| compound | symmetry | case | theory | result |
|---|---|---|---|---|
| Ge1 N2 Sc3 | P6_3/mmc | external pressure of 6 GPa | MS0 | volume 13.6 Å³/atom |
| Ti-Ta-Co compound TiTaCo | Fmmm | under biaxial strain of +4.5% in the (010) plane | PET-MAD-S 1.6 (machine-learned potential) | strain energy E_s 34.70 meV per atom; mean in-plane stress (negative in compression) 8.246 GPa |
| Zr-Au-Sn compound ZrAuSn | P6_3mc | - | PET-OMAD-S (machine-learned potential) | Θ_D (elastic) 249.5 K |
| Ca-Mg-Ag-Al compound CaMgAg2Al2 | P-3m1 | - | hybrid DFT (HSE06) | computed energy gap 0.00 eV |